Calculations on c-C(CH2CH3)CH2CH2CH2CH/Ru(10-15) with rev-vdW-DF2 yield a shortest bond from adsorbate H to surface Ru of 1.94 Å, a shortest bond from adsorbate C to surface Ru of 2.12 Å, a longest C-C bond length within the adsorbate of 1.54 Å and a C-H bond length within the adsorbate of 1.16 Å.